| Formula | Symmetry | Case | Method | Result | observed |
|---|---|---|---|---|---|
| Nb₃W₄Mo | Cmm2 | - | DFT (PBE) | volume 16.8 Å³ per atom | - |
| wurtzite CdTe | P6₃mc | started as wurtzite | PET-OMat-S (machine-learned potential) | E_form -0.46 eV per atom | CdTe (F-43m): formation enthalpy -92.5 kJ/mol (single crystal, 298 K) |
| CaMnCoP₂ | I4̄m2 | - | DFT (PBEsol) | volume 14.1 Å³ per atom | - |
| SnSSe | Cm | +2% biaxial strain in the (001) plane, other dimensions held | r2SCAN+D3(BJ) | harmonic mean of the directional hole effective masses 0.476 m_e; ΔE vs. the undeformed cell 5.197 meV/atom; mean in-plane stress (negative in compression) 1.659 GPa | - |